Crystal; System; Method; Remark; NQCC C_Q for ¹⁷O [MHz]
amorphous InGaZnO4 generated with a cooling rate of 3 K/ps; "O atom (bonded to 1 In, 1 Ga and 1 Zn; to 2 In, 1 Ga and 1 Zn without the defect; 3.89 Å from the defect) at an O vacancy holding one H (charge +1; as H on metal; the missing O was bonded to 2 In, 1 Ga and 1 Zn; nearest metals Ga at 1.6 Å, Zn at 2.0 Å, In at 2.2 Å, In at 2.6 Å and Zn at 3.3 Å)"; HSE06 on r²SCAN geometries; "such values missed their lab check; a learned potential made the glass"; 4.66